Formula; System; Theory; Remark; Height of the crossing point above the initial-state minimum in the configuration coordinate diagram, hole capture at q = -1 [eV]
beta-Ga₂O₃; substitutional Hf impurity at the Ga site next to a Ga vacancy, on the Ga site with 4 O neighbours at a mean 1.84 Å and the Ga site with 4 O neighbours at a mean 1.84 Å, net spin 2 μB at charge 0 and 1 μB at charge -1; HISS; "it has rearranged away from the named sites; one charge is never the lowest (negative U); the host also self-traps holes; from an extrapolated curve; such barriers missed their lab check, and real ones can be far lower"; 0.26